First-principles data

one additional C atom incorporated in an amorphous TaC matrix, in one cell, at the highest saddle of the easiest endless path, with nearby atoms Ta 2.03, Ta 2.04, Ta 2.05, C 2.06, Ta 2.15 Å away by r2SCAN meta-GGA (remark: a learned potential made the glass) → q_Bader(C) -1.40 e, approximate partial molar volume of carbon (per atom) 8.4 Å^3, max. host atom displacement (Ta moves most) 0.36 Å
reaction SiH3CH3* → CH3* + SiH3* on Si-terminated tetragonal MoSi2(112) precovered with 3.6 (Cp) per nm², surface cell area 1.65 nm² by r2SCAN+rVV10//rev-vdW-DF2 (remark: the same calculation in rev-vdW-DF2 missed its lab check on clean surfaces' barriers; the layer rearranges into a higher form than its reference, and a lower one may exist; the barrier may be too high, as the path starts above the reactants' lowest state; the search may have missed a lower arrangement of the layer) → reverse barrier referenced to the products adsorbed separately 2.83 eV
cubic diamond (carbon), substitutional W dopant, charge +1, spin 1/2, about D2d symmetry, nucleus: C with 4 C at 1.52 to 1.55 Å, 3.94 Å from the atom with the most spin, mean of 8 alike by PBEsol on HSE06 geometries → isotropic ¹³C hyperfine coupling constant 2.39 MHz, b(¹³C) (where A∥ = a + 2b) 0.60 MHz, spin density integrated over the atom's Voronoi cell 0.003 electrons
α-aluminium oxide (R-3c, No. 167), complex formed by Y replacing Al and Ga replacing Al, charge -1, spin 1/2, about C1 symmetry, nucleus: Al with 6 O at 1.70 to 2.05 Å, 3.82 Å from the atom with the most spin by r2SCAN on HSE06 geometries (remark: this charge is never the stable one; the isotropic part lacks core polarization) → isotropic ²⁷Al HFCC 25.9 MHz, ²⁷Al anisotropic hyperfine constant b (A∥ = a + 2b) 1.40 MHz
rocksalt tantalum(IV) carbide, Cu replacing Ta by DFT (PBEsol) (remark: not checked against measurements) → lowest principal elastic dipole moment (positive sign: defect expands the lattice) -1.8 eV, intermediate principal elastic dipole component (sign convention: positive = expansive) -1.8 eV, largest eigenvalue of the defect force-dipole tensor (positive when the defect expands the lattice) -0.6 eV
wurtzite ZnO (P63mc), Cu on Zn's site next to Ga on Zn's site, charge 0 by r2SCAN meta-GGA (remark: such values missed their lab check) → initial-state O 1s core-level binding energy shift relative to the pristine crystal for an atom 3.5 Å from the defect center 0.57 eV
additional silver atom in the amorphous Al2O3 matrix, charge q = +1, average of all cells by r2SCAN meta-GGA (remark: a learned potential made the glass) → atoms-in-molecules charge of Ag at the migration TS 0.50 e, N↑ − N↓ at the saddle point of migration 0.0 μB, distance between Ag and the closest neighboring atom in the activated state of migration 2.09 Å, E_strain of the glass (transition state of migration) 2.08 eV
a-Al2O3 on a-SiO2, Al atom (bonded to 5 O at 1.81 to 2.01 Å; 4.0 Å from the defect's centre; at the interface) at an O vacancy with added 2 H (charge +4; 1.4 Å into the amorphous Al2O3 from the interface) in a stack by PBEsol ΔSCF on HSE06 geometries (remark: atoms' shifts narrowly missed their lab check; one small model of the interface; includes a wider rearrangement of the stack; an unsure alignment; the passivant doesn't stay bonded at the defect; the frozen core made Al's shifts 12% off in test molecules) → ΔBE (Al 2p, same atom, with defect minus without) 2.96 eV, initial-state part of the defect-induced Al 2p BE shift (same atom, with vs. without the defect) 2.99 eV, core-hole screening contribution to the Al 2p shift with respect to the same atom in the absence of the defect -0.03 eV